Compound, Space group, System, expt., Functional, Remark, E_vac − E_CBM [eV]
GaIn2Sb3(100) surface, #44, t_film = 4.5 Å, -, DFT (PBEsol), -, 3.81
rutile HfO2(001) surface, -, t_film = 8.0 Å, HfO2 (phase not stated): electron affinity 2.5 eV, TPSS, -, 1.70
h-GaTe, -, "sheet, 1L", -, PBE+D3+SOC, -, 3.79
moganite (SiO2), #15, "(001) surface plane, t_film = 3.4 Å", "SiO2 (amorphous): electron affinity 0.9 eV (300 K, approximate)", DFT (r2SCAN), -, 3.13
ordered ZnS0.5Se0.5(11-20) surface, #156, t_film = 7.8 Å, -, PBE+D3, -, 3.50
ZrCeO2S2, #160, "sheet, 1L", -, hybrid DFT (HSE06), doubtful, 5.88
argutite (GeO2), -, "(100) surface plane, t_film = 11.1 Å", -, DFT (PBE), -, 6.21
Ge2Sc2SeTe4(010) surface, #8, t_film = 11.5 Å, -, DFT (r2SCAN), -, 3.78
InTe, -, sheet, -, DFT (PBEsol), -, 3.86
cuprite (Cu2O), -, "(111) surface plane, t_film = 9.8 Å", "Cu2O (cuprite, Pn-3m): electron affinity 3.1 eV (300 K, approximate)", DFT (r2SCAN), -, 4.09
ZnSiN2, P3m1, "(11-20) surface, 4.6 Å film", -, DFT (PBEsol), -, 4.45
Al2AsN(010) surface, #8, t_film = 3.6 Å, -, DFT (r2SCAN), -, 3.06
ZrHf2S6, -, "neutral Zr vacancy defect in a sheet, simulation box of 36 atoms", -, DFT (PBE), -, 5.15
hafnon (HfSiO4), -, "(110) surface plane, t_film = 7.0 Å", -, revPBE, -, 3.18
ordered Sn0.25Si0.75(11-20) surface, #160, 6.1 Å film with H-terminated surfaces, -, HSE06@PBE, -, 3.12
ordered Ga0.75Al0.25As(11-20) surface, #156, t_film = 8.0 Å, -, WC, -, 3.79
ordered PbS0.75Se0.25(11-20) surface, #166, t_film = 4.2 Å, -, DFT (PBE), -, 3.12
WSeTe, #160, "sheet, 3 monolayers", -, PBE0@PBE, "doubtful: the step to a band edge, which was taken from another method's bands, may not hold here", 4.57
wurtzite SiC(11-20) surface, -, 7.7 Å film with H-terminated surfaces, -, DFT (LDA), -, 2.38
ordered Ge0.5Si0.5O2(001) surface, #13, t_film = 9.3 Å, -, vdW-DF-C09, -, 4.43
ordered GaSe0.5S0.5, #160, "sheet, 2 monolayers", -, PBE+D3(BJ), doubtful, 4.27
In2AlPSb2, Cm, "(010) surface, 8.8 Å film", -, PBE+D3(BJ), -, 3.92
Ga2Te5(100) surface, #87, t_film = 11.8 Å, -, r2SCAN+D3(BJ), -, 4.46
Sb2Te3, -, sheet, -, PBE+D3, -, 4.28
wurtzite InN, P63mc, "(11-20) surface, 5.3 Å film", InN (P63mc): electron affinity 5.8 eV (approximate), vdW-DF-cx, -, 4.71
AlGaAsSb(11-20) surface, #156, t_film = 6.3 Å, -, hybrid DFT (HSE06), -, 4.31
hexagonal-diamond Ge, P63/mmc, "(10-11) surface, 10.7 Å film, hydrogen-capped", -, WC, -, 3.52
V2MgO6(010) surface, #12, t_film = 3.5 Å, -, DFT (PBE), -, 4.91
K2S3(100) surface, #36, t_film = 14.7 Å, -, DFT (PBE), -, 3.41
InGaAlAs3, -, "(10-10) film, about 7 Å thick (on the ordered crystal's own axes)", -, DFT (LDA), -, 4.15
SnPt4Se10, C2/m, "sheet, 1 layer", -, DFT (LDA), -, 4.76
CuPt-ordered Al0.5Ga0.5As(11-20) surface, -, t_film = 6.0 Å, -, RPBE+D3, -, 4.70